We ran r²SCAN on CaCo2As2 (I4/mmm) and found that its color coordinate L* is 74, its CIE 1976 a* coordinate is 0.00, its b* is 11 and its CIELAB chroma is 11.

We ran r²SCAN on CdLiNa2Cl5 (Cmc2_1, no. 36) and found that its m_e* (DOS) is 0.45 m_0, its CB effective density of states at 300 K is 7.7e+18 cm^-3, its energy difference between the first and second conduction bands is 0.63 eV, its hole eff. mass is 2.0 m_0, its m*_DOS,h is 4.2 m_0 and its hole effective density of states (Nv) at 300 K is 2.2e+20 cm^-3.